First-principles data

DFT-PBEsol predicts that a neutral Ir-site vacancy (10-fold site) in Y₅Ir₃ in Cc (32 atoms per supercell) has an electronic DOS in a window of about ±0.4 eV centered on the Fermi energy of 0.820 states/eV per atom.
LAK predicts that ordered Sr₀.₅Ca₀.₅Ag₃ in Pmm2 has an electronic DOS in a window of about ±0.4 eV centered on the Fermi energy of 0.379 states/eV per atom.
rev-vdW-DF2 gives A15 Cr₃Ir an electronic DOS in a window of about ±0.4 eV centered on the Fermi energy of 1.406 states/eV per atom.
DFT-PBEsol gives a substitutional H impurity at the N site in WC-type TaN (1 in every 18 substituted) an electronic DOS in a window of about ±0.4 eV centered on the Fermi energy of 0.225 states/eV per atom.